Calculations on Cs2ZnSiTe4 in I-42m with LDA yield a formation energy per atom of -0.62 eV atom⁻¹.